Calculated properties

r2SCAN predicts that the (101) As1 Er1 O1 Zn1 surface (P4/nmm, #129) has a surface energy of 1.0 J/m².

r2SCAN predicts that the (211) MgCu4Sn-type GdMgNi4 surface has a surface energy of 1.8 J/m².

r²SCAN+rVV10 gives the (001) surface of beta-V2O5 (P21/m) a surface energy of 0.2 J/m².

r2SCAN predicts that the (010) facet of Fe3Al3Sn2 intermetallic (P-1, #2) has a surface energy of 0.8 J/m².

r2SCAN gives the (10-17) facet of lead tin telluride PbSnTe2 (R-3m, #166) a surface energy of 0.2 J/m².

r2SCAN predicts that the (10-11) surface of InAlN2 (P3m1) (remark: may be polar) has a surface energy of 1.9 J/m².

r²SCAN+D4 predicts that the (102) Bi1 O1 S1 surface (I4/mmm, #139) has a surface energy of 0.6 J/m².

r2SCAN predicts that the (211) B1 Li1 Se2 surface (I-42d, #122) has a surface energy of 0.4 J/m².